formula & symmetry & functional & remark & result \\
\hline
perovskite VYO3 & No. 62 & r2SCANh & the magnetic order is undecided & net magnetic moment 0.40 μB/atom \\
SnZn4Ba2Si3 & No. 99 & r2SCAN & - & density 5.64 g/cm³; energy above competing phases 22 meV/atom; cohesive energy 3.07 eV/atom; states at Fermi level 0.16 per eV per atom \\
zinc-blende BeTe & - & r2SCAN+rVV10 & - & binding energy of a hydrogen-like donor 91.4 meV; orbital radius of a hydrogen-like donor 9.4 Å; static permittivity that screens a point charge 8.1 \\
Al2Pd3La2 & No. 63 & r2SCAN & - & formation energy -0.88 eV/atom \\